DFT results

- LiNi2H3 in C2/m, no. 12: r2SCAN meta-GGA net moment 0.0 μB per atom
- KSiBO4 in P31c: r2SCAN meta-GGA net moment 0.0 μB per atom
- Li2FeTeO6 in P1, no. 1: r²SCAN+U net moment 0.2 μB per atom
- Rb5AuP2 in R-3m, no. 166: r²SCAN+rVV10 net moment 0.0 μB per atom
- Mg2TaB4 in P6/mmm: r2SCAN meta-GGA net moment 0.0 μB per atom
- InAlSe3 in Cc, no. 9: r2SCAN meta-GGA net moment 0.0 μB per atom
- TiF3 in Pm-3m: r2SCAN meta-GGA net moment 0.2 μB per atom
- BaHfV2O8 in C2/m, no. 12: r2SCAN meta-GGA net moment 0.0 μB per atom
- CsAuCd in Imm2, no. 44: r²SCANh net moment 0.0 μB per atom
- NaLuW (NaLuW2O8) in I-4, no. 82: r2SCAN meta-GGA net moment 0.0 μB per atom
- Rb2FeBr4 in P-1: r²SCAN+U (remark: the magnetic order is undecided) net moment 0.0 μB per atom
- Li2ZnSiSe4 in P2_1/c, no. 14: HSEsol net moment 0.0 μB per atom
- TlSn2Br5 in I4/mcm, no. 140: HSE06+D3 net moment 0.0 μB per atom
- Ba8Mn13Pd3O40 in P-1, no. 2: r²SCAN+U (remark: the magnetic order is undecided) net moment 0.0 μB per atom
- BaPtSn in P6_3/mmc, no. 194: r2SCAN meta-GGA net moment 0.0 μB per atom
- rubidium lead trichloride (RbPbCl3) in P6_3, no. 173: r²SCAN+rVV10 net moment 0.0 μB per atom
- Ag2WTe4 in I-42m, no. 121: r²SCAN+rVV10 net moment 0.0 μB per atom
- Y3Pt5Al6 in C2/m, no. 12: r2SCAN meta-GGA net moment 0.0 μB per atom
- NaScPBr7 in P-1, no. 2: r²SCAN+rVV10 net moment 0.0 μB per atom
- LiNi2F6 in R3, no. 146: r²SCAN+U (remark: the magnetic order is undecided) net moment 0.3 μB per atom
- lithium aluminium sulfate (LiAl(SO4)2) in Cm, no. 8: r2SCAN meta-GGA net moment 0.0 μB per atom
- BaNiSb2 in Pmma, no. 51: r2SCAN meta-GGA net moment 0.0 μB per atom
- NaBC3 in Cmmm: r2SCAN meta-GGA net moment 0.0 μB per atom
- MnFeO2(OH)2 in Fdd2, no. 43: PBE+U (remark: the magnetic order is undecided) net moment 0.0 μB per atom
- Cu4TiSe4 in P-43m, no. 215: HSE06+D3 net moment 0.0 μB per atom
- CdVBr6 in C2, no. 5: r²SCAN+rVV10 (remark: the magnetic order is undecided) net moment 0.1 μB per atom
- CaSc2ZrO6 in R3, no. 146: r2SCAN meta-GGA net moment 0.0 μB per atom
- Rh3B in Cmcm, no. 63: r2SCAN meta-GGA net moment 0.3 μB per atom
- dipotassium tetrachloroplatinate (K2PtCl4) in P4/mmm, no. 123: GGA-PBE net moment 0.0 μB per atom
- thallous tungstate (Tl2WO4) in C2/m, no. 12: GGA-PBE net moment 0.0 μB per atom
- CuIn5Te8 in P-42m: r²SCAN+rVV10 net moment 0.0 μB per atom
- SrMg2As2 in P-3m1, no. 164: r2SCAN meta-GGA net moment 0.0 μB per atom